Simulation summary

At the r2SCAN+rVV10 level, platinum gallium oxide (Pt3GaO8) (No. 166) shows a DOS within ~0.4 eV of EF of 0.597 states/eV per atom.
According to DFT-r2SCAN, Te substituting for P (site 1 of 5) in GaAl5P5As (Pm) (1 in 10) has a substitutional energy of 1.72 eV.
At the optB88-vdW level, the neutral Hf_i defect in intermetallic HfZr2 (No. 191) (36-atom cell) shows a DOS within ~0.4 eV of EF of 0.965 states/eV per atom.
According to evGW0@r2SCAN, the Te_Si defect in hexagonal CrSi2 (1 in 18) (remark: doubtful) has a calculated highest occupied to lowest unoccupied eigenvalue gap of 0.159 eV.